Calculated properties

| Formula | Space group | System | Theory | Remark | Result |
|---|---|---|---|---|---|
| gallium zinc oxide (amorphous, 5 Ga per 1 Zn) | - | O atom (neighbours Ga at 1.80 Å (which has 4 O), Ga at 1.84 Å (3 O); 2.34 Å from the defect) at an O vacancy (charge 0; the missing O was bonded to 3 Ga; nearest metals Ga at 1.2 Å, Ga at 1.7 Å, Ga at 2.6 Å, Ga at 3.1 Å and Ga at 3.1 Å) | r²SCAN ΔSCF | not checked against measurements; a learned potential made the glass; includes a lasting rearrangement of the glass | O 1s XPS binding energy shift vs. the mean over O atoms in the defect-free film -0.81 eV |
| gallium zinc oxide (amorphous, 1 Ga per 1 Zn) | - | O atom (of a hydroxyl; neighbours Zn at 2.01 Å (which has 3 O), Ga at 2.03 Å (4 O), Zn at 2.07 Å (4 O); H at 1.015 Å; 1.01 Å from the defect) at interstitial H (charge -1; as a hydroxyl; nearest metals Zn at 2.4 Å, Zn at 2.5 Å, Ga at 2.6 Å, Zn at 2.7 Å and Ga at 2.9 Å) | r²SCAN ΔSCF | a learned potential made the glass; metals trap two of the electrons; without the cell's charged background, about 0.2 eV higher per unit of positive charge | O 1s XPS binding energy shift vs. the mean over O atoms in the defect-free film 0.52 eV |
| amorphous InGaZnO4 (cooled at 270 K/ps) | - | O atom (neighbours Zn at 1.94 Å (which has 4 O), Zn at 2.05 Å (4 O), In at 2.07 Å (5 O), Zn at 2.13 Å (4 O); 1.94 Å from the defect) at an O vacancy (charge +2; the missing O was bonded to 1 In, 1 Ga and 1 Zn; nearest metals Zn at 1.9 Å, In at 2.2 Å, Zn at 2.5 Å, Ga at 3.1 Å and Zn at 3.4 Å) | r²SCAN ΔSCF | not checked against measurements; a learned potential made the glass; includes a lasting rearrangement of the glass; without the cell's charged background, about 0.2 eV higher per unit of positive charge | O 1s XPS binding energy shift vs. the mean over O atoms in the defect-free film 0.18 eV |
| amorphous In-Zn oxide (In:Zn = 1:2) | - | O atom (neighbours Zn at 2.00 Å (which has 4 O), Zn at 2.05 Å (4 O), In at 2.20 Å (6 O), In at 2.22 Å (5 O)), defect-free, quenched sample 7 | HSE06 ΔSCF on r²SCAN geometries | not checked against measurements; a learned potential made the glass | O 1s XPS binding energy shift vs. the mean over O atoms in the defect-free film -0.23 eV |
| amorphous 1:4:1 indium-gallium-zinc oxide | - | O atom (neighbours Ga at 1.91 Å (which has 4 O), Ga at 1.94 Å (5 O), Ga at 2.04 Å (5 O), In at 2.51 Å (6 O); 2.64 Å from the defect) at an O vacancy holding one H (charge +1; as H on metal; the missing O was bonded to 2 Ga; nearest metals Ga at 1.8 Å, Ga at 2.4 Å, Zn at 2.7 Å, Ga at 2.9 Å and Zn at 3.0 Å) | HSE06 ΔSCF on r²SCAN geometries | not checked against measurements; a learned potential made the glass; without the cell's charged background, about 0.2 eV higher per unit of positive charge | O 1s XPS binding energy shift vs. the mean over O atoms in the defect-free film 0.80 eV |
| amorphous Al2O3/amorphous SiO2 heterostructure | - | O atom (bonded to 2 Si at 1.60 to 1.61 Å with an angle of 150°; 2.4 Å from the defect's centre; 6.4 Å into the amorphous SiO2 from the other interface) at an O vacancy (charge 0; 5.9 Å into the amorphous SiO2 from the interface) in a stack | r²SCAN ΔSCF on HSE06 geometries | atoms' shifts narrowly missed their lab check; one small model of the interface; includes this model's interface dipole | ΔBE(O 1s) vs. the interior mean of defect-free amorphous Al2O3 0.41 eV |
| W(110)/monoclinic HfO2(010)/W(110) with an excess of 5.6 O atoms nm⁻² | - | O atom (bonded to 2 Hf at 2.05 to 2.17 Å and 2 W at 2.08 to 2.34 Å; 2.4 Å from the defect's centre; 1.8 Å into the monoclinic HfO2(010) from the electrode's outer plane) at interstitial H (1.3 Å outside the electrode's outer plane) in a stack | PBEsol ΔSCF on r²SCAN geometries | atoms' shifts narrowly missed their lab check; one small model of the interface | O 1s core-level shift relative to the same atom in the defect-free structure 0.28 eV; O 1s chemical shift due to initial-state effects, relative to the same atom in the defect-free system 0.33 eV; final-state contribution to the O 1s core-level shift relative to the same atom without the defect -0.05 eV |
| amorphous Al2O3/amorphous InGa3Zn2O8 heterostructure | - | O atom (bonded to 1 H at 0.96 Å, 1 Ga at 1.85 Å and 1 Zn at 2.10 Å; bonded to the added H; 1.9 Å into the amorphous InGa3Zn2O8 from the interface) at a Ga vacancy with added H (charge -2; 1.6 Å into the amorphous InGa3Zn2O8 from the interface) in a stack | HSE06 ΔSCF | atoms' shifts narrowly missed their lab check; one small model of the interface; includes a wider rearrangement of the stack; atoms move off their sites | ΔBE(O 1s) vs. the interior mean of defect-free amorphous InGa3Zn2O8 1.47 eV |
| gallium zinc oxide (amorphous, 1 Ga per 5 Zn) | - | O atom (neighbours Zn at 1.94 Å (which has 4 O), Zn at 1.95 Å (4 O), Zn at 1.97 Å (4 O), Zn at 2.09 Å (4 O); 2.63 Å from the defect) at interstitial H (charge -1; as H on metal; nearest metals Zn at 1.8 Å, Zn at 1.8 Å, Zn at 2.6 Å, Zn at 2.8 Å and Zn at 2.8 Å) | LAK ΔSCF on r²SCAN geometries | not checked against measurements; a learned potential made the glass; usually not the lowest form at this charge; without the cell's charged background, about 0.2 eV higher per unit of positive charge | O 1s XPS binding energy shift vs. the mean over O atoms in the defect-free film -0.82 eV |
| indium gallium oxide (amorphous, 1 In per 2 Ga) | - | O atom (neighbours Ga at 1.84 Å (which has 4 O), Ga at 1.86 Å (4 O), Ga at 1.99 Å (4 O); H at 2.28 Å; 2.28 Å from the defect) at an O vacancy holding one H (charge +1; as H on metal; the missing O was bonded to 3 Ga; nearest metals Ga at 1.7 Å, Ga at 1.9 Å, Ga at 2.2 Å, In at 3.2 Å and Ga at 3.7 Å) | HSE06 ΔSCF on r²SCAN geometries | not checked against measurements; a learned potential made the glass; includes a lasting rearrangement of the glass; without the cell's charged background, about 0.2 eV higher per unit of positive charge | O 1s XPS binding energy shift vs. the mean over O atoms in the defect-free film 0.57 eV |
| hydroxylated β-Ga2O3(010), with 5.8 terminal OH and 5.8 bridging OH per nm² | - | O atom (in CH3O3S; bonded to S, and to Ga of the surface) of the adsorbed product of the step OH* + MeSO3H → O3SMe* + H2O, coverage 0.73 per nm² | HSE06 ΔSCF on r²SCAN+rVV10 geometries | not checked against measurements; the product may have lower forms | O 1s binding energy minus that of O bonded to S in gaseous CH3SO3H -1.10 eV |
| amorphous 3:1:2 indium-gallium-zinc oxide | - | O atom (neighbours Ga at 1.86 Å (which has 4 O), Ga at 1.89 Å (4 O), Ga at 1.98 Å (3 O); 3.29 Å from the defect) at an O vacancy (charge 0; the missing O was bonded to 2 In, 1 Ga and 1 Zn; nearest metals In at 1.7 Å, Ga at 1.8 Å, In at 2.7 Å, Zn at 2.7 Å and Ga at 3.6 Å) | LAK ΔSCF on r²SCAN geometries | not checked against measurements; a learned potential made the glass | O 1s XPS binding energy shift vs. the mean over O atoms in the defect-free film 0.72 eV |
| amorphous In-Ga-Zn oxide (In:Ga:Zn = 3:1:1) | - | O atom (neighbours Ga at 1.85 Å (which has 4 O), In at 2.08 Å (6 O), In at 2.14 Å (5 O), In at 2.59 Å (5 O)), defect-free, quenched sample 8 | r²SCAN ΔSCF | not checked against measurements; a learned potential made the glass | O 1s XPS binding energy shift vs. the mean over O atoms in the defect-free film 0.66 eV |
| beta-Si3N4 | - | O–Hf complex (O_i–Hf_Si), charge -2, atom: O with 1 Si at 1.63 Å and 1 Hf at 2.05 Å, part of the defect | HSE06 ΔSCF on r²SCAN geometries | such values missed their lab check | O 1s BE shift referenced to the oxygen-on-nitrogen defect with charge +1 -5.40 eV |
| amorphous In-Ga oxide (In:Ga = 3:1) | - | O atom (neighbours Ga at 1.85 Å (which has 4 O), In at 2.16 Å (5 O), In at 2.24 Å (3 O); 3.08 Å from the defect) at an O vacancy (charge 0; the missing O was bonded to 3 In; nearest metals In at 1.6 Å, In at 2.2 Å, In at 2.6 Å, In at 2.8 Å and Ga at 3.0 Å) | LAK ΔSCF on r²SCAN geometries | not checked against measurements; a learned potential made the glass | O 1s XPS binding energy shift vs. the mean over O atoms in the defect-free film 0.18 eV |
| bixbyite In2O3 | Ia-3 | O–Zr complex (O_i–Zr_In), charge -1, on the In site with 6 O at 2.13 to 2.23 Å, atom: O with 1 Zr at 2.02 Å, 3 In at 2.14 to 2.40 Å and 4 O at 2.47 to 2.59 Å, part of the defect | r²SCAN ΔSCF | such values missed their lab check | O 1s core-level shift (CLS) referenced to the ideal bulk crystal -1.45 eV; O 1s BE shift due to initial-state effects, relative to the perfect lattice -1.57 eV; ΔEB(O 1s) due to final-state effects (vs. the pristine host) 0.12 eV |
| monoclinic HfO2 | P21/c | Al on Hf's site next to Ca on Hf's site, charge -3, atom: O with 1 Al at 1.82 Å, 1 Hf at 2.01 Å and 1 Ca at 2.31 Å, 1.8 Å from the defect | PBEsol ΔSCF on r²SCAN geometries | such values missed their lab check | O 1s binding energy shift with respect to the corresponding site in the pristine bulk -1.39 eV; ΔEB(O 1s) relative to the perfect-crystal O site average -1.63 eV |
| Al2O3 on Al0.25Ga0.75N(0001) | - | O atom (bonded to 3 Al at 1.76 to 2.04 Å; 2.1 Å from the defect's centre; 3.1 Å into the amorphous Al2O3 from the interface at the Ga face (0001) of Al0.25Ga0.75N) at an O vacancy (charge +2; 3.6 Å into the amorphous Al2O3 from the interface at the Ga face (0001) of Al0.25Ga0.75N) in a stack | r²SCAN ΔSCF on HSE06 geometries | atoms' shifts narrowly missed their lab check; one small model of the interface; the glass has partly ordered; includes a wider rearrangement of the stack | ΔBE(O 1s) vs. the interior mean of defect-free amorphous Al2O3 0.44 eV |
| SiO2 on relaxed Si0.25Ge0.75(001) | - | O atom (bonded to 2 Si at 1.61 to 1.63 Å with an angle of 136°; 3.4 Å from the defect's centre; 1.6 Å into the amorphous SiO2 from the interface) at a Ge dangling bond (backed by two Ge and one Si) (charge 0; spin moment 1 μB; 0.5 Å into the Si0.25Ge0.75 from the interface) in a stack | HSE06 ΔSCF | atoms' shifts narrowly missed their lab check; one small model of the interface; the alloy is an ordered stand-in; the mean of any spin-split line | O 1s core-level shift relative to the same atom in the defect-free structure -0.06 eV |
| rutile (TiO2) | - | Cu substitutional on Ti (Cu_Ti), charge -3, atom: O with 2 Ti at 1.87 Å and 1 Cu at 2.01 Å, 2.0 Å from the defect | PBEsol ΔSCF on r²SCAN geometries | such values missed their lab check | O 1s core-level shift (CLS) referenced to the ideal bulk crystal 0.19 eV |
| amorphous In-Ga oxide (In:Ga = 1:5) | - | O atom (of a hydroxyl; neighbours Ga at 1.95 Å (which has 4 O), In at 2.23 Å (6 O); H at 0.982 Å; 0.98 Å from the defect) at an O vacancy holding two H (charge +2; as one H on metal and a hydroxyl; the missing O was bonded to 1 In and 2 Ga; nearest metals Ga at 1.8 Å, Ga at 1.9 Å, In at 2.3 Å, Ga at 3.1 Å and Ga at 3.3 Å) | r²SCAN ΔSCF | a learned potential made the glass; without the cell's charged background, about 0.2 eV higher per unit of positive charge | O 1s XPS binding energy shift vs. the mean over O atoms in the defect-free film 1.16 eV |
| amorphous 1:2:1 indium-gallium-zinc oxide | - | O atom (of a hydroxyl; neighbours In at 2.17 Å (which has 5 O), In at 2.26 Å (6 O), Zn at 2.26 Å (5 O); H at 0.971 Å; 0.97 Å from the defect) at interstitial H (charge +1; as a hydroxyl; nearest metals In at 2.6 Å, Zn at 2.7 Å, In at 2.8 Å, Zn at 2.9 Å and In at 3.0 Å) | LAK ΔSCF on r²SCAN geometries | a learned potential made the glass; without the cell's charged background, about 0.2 eV higher per unit of positive charge | O 1s XPS binding energy shift vs. the mean over O atoms in the defect-free film 1.68 eV |
| amorphous HfO2 on amorphous In2O3 | - | O atom (bonded to 1 Al at 1.82 Å and 2 In at 2.09 to 2.28 Å; bonded to the added Al; 3.2 Å into the amorphous In2O3 from the interface) at Al on In's site with added H (charge +3; 4.1 Å into the amorphous In2O3 from the interface) in a stack | r²SCAN ΔSCF on HSE06 geometries | atoms' shifts narrowly missed their lab check; one small model of the interface; includes a wider rearrangement of the stack | ΔBE(O 1s) vs. the interior mean of defect-free amorphous In2O3 0.28 eV |
| amorphous In-Zn oxide (In:Zn = 5:1) | - | O atom (neighbours In at 2.11 Å (which has 5 O), In at 2.12 Å (5 O), In at 2.23 Å (6 O), In at 2.27 Å (6 O); 3.8 Å from the defect) at an O vacancy (charge +2; the missing O was bonded to 3 In; nearest metals In at 1.9 Å, In at 2.1 Å, In at 3.0 Å, In at 3.6 Å and In at 3.7 Å) | LAK ΔSCF on r²SCAN geometries | not checked against measurements; a learned potential made the glass; includes a lasting rearrangement of the glass; without the cell's charged background, about 0.2 eV higher per unit of positive charge | O 1s XPS binding energy shift vs. the mean over O atoms in the defect-free film -0.12 eV |
| clean NiSi(010) slab (Miller indices referred to the Pnma cell with b shortest) | - | O atom (bonded to C, and to Si of the surface) of intact adsorbed HCHO, areal coverage of 0.89 per square nanometer | PBEsol ΔSCF on r²SCAN+rVV10 geometries | not checked against measurements; the thin slab distorts; the surface is metastable, as it has a lower form | O 1s BE shift (after adding the work function of the surface without adsorbates, reference: O attached to C in HCHO vapor) -3.67 eV |
| bare TiN(100) | - | O atom (bonded to C and Si) of intact adsorbed Si(OEt)4, coverage 0.86 per nm² | PBEsol ΔSCF on r²SCAN+rVV10 geometries | not checked against measurements; the hole is probably overscreened in this small cell | core-level O 1s binding-energy shift (relative to O bonded to C and Si in gaseous Si(OEt)4, after adding the adsorbate-free surface's work function) -1.69 eV |
| α-cristobalite SiO2(101) surface with 4.9 single silanol groups per nm² | - | O atom (in C4H10AlO3; bonded to H and O; donating an H bond to O) of the adsorbed product of the step O-AlEt2* + O3 → O-AlEt(CH2CH2-OOOH)* (earlier: AlEt3 monomer binds at O-H and loses Et as C2H6), areal coverage of 0.61 per square nanometer | PBEsol ΔSCF on r²SCAN+rVV10 geometries | not checked against measurements; the product may have lower forms; less sure, as electrons probably drifted into a level that the hole pulls down | O 1s binding energy shift relative to O bonded to O in gas-phase O3 -2.91 eV |
| amorphous Al2O3/amorphous InGaZn4O7 heterostructure | - | O atom (bonded to 3 Al at 1.76 to 1.83 Å; 3.4 Å from the defect's centre; 4.1 Å into the amorphous Al2O3 from the interface) at an O vacancy with 2 N in place of 2 O beside it (charge 0; 0.7 Å into the amorphous Al2O3 from the interface) in a stack | PBEsol ΔSCF on HSE06 geometries | atoms' shifts narrowly missed their lab check; one small model of the interface; includes a wider rearrangement of the stack; atoms move off their sites | O 1s core-level shift relative to the same atom in the defect-free structure 0.51 eV; O 1s chemical shift due to initial-state effects, relative to the same atom in the defect-free system 0.48 eV; final-state contribution to the O 1s core-level shift relative to the same atom without the defect 0.03 eV |
| single-layer MoS2 with an amorphous HfO2 overlayer | - | O atom (bonded to 3 Hf at 1.97 to 2.20 Å; 2.1 Å from the defect's centre; 3.3 Å into the amorphous HfO2 from the interface) at an O vacancy (charge 0; 4.2 Å into the amorphous HfO2 from the interface) in a stack | HSE06 ΔSCF on HSE06+D3(BJ) geometries | atoms' shifts narrowly missed their lab check; one small model of the interface | O 1s core-level shift relative to the same atom in the defect-free structure 0.38 eV |
| Si0.75Ge0.25(001)/SiO2 heterostructure with the Si0.75Ge0.25 epitaxially strained to Si | - | O atom (bonded to 2 Si at 1.60 Å with an angle of 164°; 5.5 Å from the defect's centre; 3.6 Å into the amorphous SiO2 from the interface) at interstitial H (charge +1; 4.8 Å into the amorphous SiO2 from the interface) in a stack | HSE06 ΔSCF | atoms' shifts narrowly missed their lab check; one small model of the interface; the alloy is an ordered stand-in | ΔBE(O 1s) vs. the interior mean of defect-free amorphous SiO2 0.54 eV |
| amorphous 2:3:1 indium-gallium-zinc oxide | - | O atom (neighbours Ga at 1.86 Å (which has 4 O), Ga at 1.87 Å (4 O), In at 2.20 Å (6 O)), no defects, quench #6 | HSE06 ΔSCF on r²SCAN geometries | not checked against measurements; a learned potential made the glass | O 1s XPS binding energy shift vs. the mean over O atoms in the defect-free film 0.61 eV |
| amorphous 2:1:3 indium-gallium-zinc oxide | - | O atom (neighbours Ga at 1.88 Å (which has 4 O), Zn at 2.00 Å (4 O), In at 2.14 Å (5 O), In at 2.38 Å (6 O)), no defects, quench #7 | LAK ΔSCF on r²SCAN geometries | not checked against measurements; a learned potential made the glass | O 1s XPS binding energy shift vs. the mean over O atoms in the defect-free film 0.31 eV |